crystal, system, theory, remark, result
"2×1-reconstructed Si₀.₅Ge₀.₅(100) surface, one H on each dimer atom, after it has adsorbed 3.3 HF per nm²", "removal of one surface atom as GeH2(g), in-plane supercell area: 1.23 nm2", r2SCAN+rVV10, "not checked against measurements; a rebuilt layer, which a real surface needn't reach; an upper bound; one random arrangement of the alloy", "removal energy (at the easiest site found, with any ligands taken from the surface) 3.16 eV"
CHCCHCCCHCHO adsorbed on the Ru (101̄1) facet, -, rev-vdW-DF2, -, shortest bond from adsorbate C to surface Ru 2.03 Å; shortest bond from adsorbate O to surface Ru 2.00 Å; longest C-C bond length within the adsorbate 1.43 Å; C-O bond length within the adsorbate 1.32 Å